According to PET-OMat-S (machine-learned potential), Zn4SeS3 (space group #215) has a volume of 21 Å³ per atom.

According to PBE+D3(BJ), Al5P2As3 (space group #160) has a calculated smallest direct gap of 2.165 eV.